| formula | system | method | remark | segregation energy from substitutional solution in bulk iridium (negative when the solute is bound) [eV] |
|---|---|---|---|---|
| Th solute at the Σ9(114)[1-10] STGB in fcc Ir | solute at the Ir site with the most free volume, 1 atom per 1.25 nm² | r²SCAN | this method missed its lab check | -3.50 |
| F segregant at the coincidence interface between Ir(111) and β-Si3N4(0001) | solute on an Ir site 0.2 Å from the interface, one per 1.60 nm², 25:3 cell match, 30° rotation, Si3N4 strain 3.2% and 3.2% | r²SCAN | not checked against measurements; an idealized interface, with no sites tried inside the Si3N4; the solute relaxes over 1 Å off that site | -3.92 |